Calculated properties

Compound  Space group  Case  Theory  Result
Cu1 In1 O6 Sn2  No. 146  +2% strain along [11-20], no Poisson relaxation  vdW-DF-cx  energy relative to the unstrained structure 3.990 meV atom⁻¹; σ_uniaxial (tensile > 0) 4.909 GPa
B2 Ba2 Co1 O6  No. 166  +3.6% (0001) biaxial strain  optB88-vdW  net magnetic moment μ 0.27 Bohr magnetons per atom